* pristine ruthenium (0001) substrate, Al atom (bonded to 3 C, and to 3 Ru of the surface) of intact adsorbed AlEt3, coverage 0.99 per nm²: PBEsol ΔSCF on r2SCAN+rVV10 geometries (remark: its lab check passed, but had no case like this; partly dissociated, with a bond stretched by over 18%; its calibration, in a metal, may not carry over) core-level Al 2p3/2 binding energy (from the Fermi level, calibrated to one measured line) 72.66 eV
* bare NiSi(010), in the setting Pnma, whose b is the shortest axis, inhibitor layer of aniline (bound by aniline → C6H6N* + H*), 1.13 nm² cell, 0.9 molecules per nm²: r2SCAN+rVV10 (remark: the slab has a lower form) work function 3.88 eV
* substrate-free HfO2 film 6 cation layers thick, cut parallel to the (001) plane of the tetragonal P42/nmc crystal, indexed on a 3.6 × 3.6 × 5.2 Å cell, with 3 H2O taken up on each face per 25 Å² cell: one-shot HSE06 on r2SCAN+rVV10 orbitals and geometries (remark: not checked against measurements) energy of the crystal that it was cut from relative to the bulk monoclinic (P21/c) phase 155.5 meV per cation
* amorphous InGaZnO4, Ga atom (bonded to 4 O; 3.63 Å from the defect) at interstitial H (charge -1; as H on metal; nearest metals Zn at 1.7 Å, Ga at 1.7 Å, Zn at 2.7 Å, Ga at 3.2 Å and Ga at 3.2 Å): LAK on r2SCAN geometries (remark: such values missed their lab check; a learned potential made the glass; usually not the lowest form at this charge) quadrupole coupling C_Q of ⁷¹Ga 21.7 MHz
* gas-phase dissociative electron attachment e⁻ + Zn(NMe2) → Zn + NMe2⁻: B2GP-PLYP-D3(BJ)//ωB97X-D3(BJ) (remark: not checked against measurements) thermochemical threshold energy at 0 K -0.03 eV
* amorphous In-Ga-Zn oxide (In:Ga:Zn = 1:2:1), In atom (neighbours O at 2.09, 2.10, 2.13 and 2.22 Å; H at 2.23 Å; nearest metal Ga at 2.76 Å; 1.84 Å from the defect) at an O vacancy holding one H (charge 0; as H on metal; the missing O was bonded to 1 In, 2 Ga and 1 Zn; nearest metals Ga at 1.7 Å, In at 1.8 Å, Ga at 2.1 Å, Zn at 2.6 Å and Zn at 3.6 Å): LAK on r2SCAN geometries (remark: not checked against measurements; a learned potential made the glass; the isotropic part lacks core polarization; this form is never the stable one in HSE06) isotropic ¹¹⁵In hyperfine coupling 1305 MHz, principal ¹¹⁵In hyperfine value (smallest in size) 1233 MHz, principal ¹¹⁵In hyperfine value (middle in size) 1238 MHz, principal ¹¹⁵In hyperfine value (largest in size) 1444 MHz
* Lu3Ir3Ga8 (Immm), r2SCAN structure, axes a < b < c: PBEsol + Boltzmann transport with a constant mean free path (remark: not checked against measurements) transverse orbital magnetoresistance Δρ/ρ (averaged over three axes, with field times mean free path at 100 T nm) 3.7 %, transverse orbital magnetoresistance Δρ/ρ (averaged over three axes, with field times mean free path at 1000 T nm) 90 %, longitudinal orbital magnetoresistance Δρ/ρ (averaged over three axes, with field times mean free path at 100 T nm) 1.8 %, longitudinal orbital magnetoresistance Δρ/ρ (averaged over three axes, with field times mean free path at 1000 T nm) 27 %
* diamond cubic Si (Fd-3m), interstitial Ge, charge +1, spin 1/2, about C3v symmetry, nucleus: Si with 4 Si at 2.35 to 2.41 Å, 2.97 Å from the atom with the most spin, mean of 3 alike: PBEsol on HSE06 geometries (remark: this charge is never the stable one; probably depends on the cell's size; the isotropic part lacks core polarization) isotropic ²⁹Si hyperfine coupling a -9.48 MHz, axial ²⁹Si hyperfine coupling b (A∥ = a + 2b) -0.88 MHz
* gaseous TeO2(OH)2, name: dihydroxodioxotellurium: ωB97M-V//ωB97X-D3(BJ) O 2p share of the orbital emptied by vertical ionization 97 %, root-mean-square radius of the orbital emptied by vertical ionization 1.4 Å
* the gas-phase protolysis RhH(CO)4 + HI → RhI(CO)4 + H2: ωB97X-D3(BJ) activation entropy at 298 K and 1 bar (from separated reactants, singlet path) -130.1 J/(mol K), zero-point contribution to the activation enthalpy (from separated reactants, singlet path) 0.6 kJ/mol
* seventh transition state in the aqueous cleavage of the Si-N bond of Si(NH2)3-NHSiH3 (a cluster model of silicon nitride) by H2SO4, 3 further explicit waters, etchant at 1 mol/L, its parts already together, associative path; at this point: Si-N breaks: ωB97M-V/SMD//B3LYP-D4 Si-N Wiberg bond order (bond to the leaving group) 0.15, intrinsic atomic orbital charge on the central Si 1.75 e, intrinsic atomic orbital charge on the leaving N -0.99 e
* an interstitial O2 molecule in amorphous In-Zn oxide (In:Zn = 1:1), mean over sites beside voids, Fermi level at the conduction band minimum, against O2 gas: r2SCAN meta-GGA (remark: a learned potential made the glass; not checked against measurements, and a related check on crystals missed; without dispersion) formation energy (charge 0) 1.03 eV, formation energy (charge -1) 0.65 eV, formation energy (charge -2) 0.55 eV
* C2H6 on (131)-oriented C54 TiSi2 with a mixed Si/Ti terminating layer (crystal axes chosen so that a < b < c): detailed balance with unit sticking on r2SCAN+rVV10//rev-vdW-DF2 (remark: the same calculation in rev-vdW-DF2 missed its lab check on binding energies) log10 of the desorption rate constant in s⁻¹ (200 °C) 8.5, log10 of the desorption rate constant in s⁻¹ (300 °C) 9.6, log10 of the desorption rate constant in s⁻¹ (400 °C) 10.3
* uncovered Ir(111) surface, reaction SiH2Cl* → SiH2* + Cl* (further dissociation; following SiH2Cl2 → SiH2Cl* + Cl*; the grafted Si is bonded to two Ir of the surface), 1.02 nm² cell: r2SCAN+rVV10 (remark: a ligand had already left the adsorbed group, unlike in the equation; the starting fragment isn't quite the equation's) zero-point correction to the activation barrier -0.02 eV, zero-point correction to the reaction energy -0.01 eV
* O vacancy near the interface of amorphous SiO2 on monolayer MoS2, 2.5 Å into the amorphous SiO2 from interface 1, total charge +1, reaction: Si-H-Si → Si-Si + H on a nearby anion: r2SCAN+rVV10 + harmonic transition-state theory (remark: one path at one site in one model; may include a change elsewhere in the stack; only H's modes are counted; no tunnelling; not checked against measurements) kinetic isotope effect on the forward rate, hydrogen over deuterium (at 125 °C) 1.7, kinetic isotope effect on the forward rate, hydrogen over deuterium (at 400 °C) 1.5
* Si2H6 adsorbed on non-crystalline SiO2 after drying, with strained, exposed Si atoms and 1.4 free OH per square nanometre, coverage 0.69 per nm², intact: ωB97M-V//r2SCAN+rVV10 (remark: the same calculation in r2SCAN+rVV10 missed its lab check; one small patch, and a learned potential made the glass; the surface is metastable, as it has a lower form; at best metastable, as a reacted form is lower in r2SCAN+rVV10) adsorption energy (negative if bound) -0.58 eV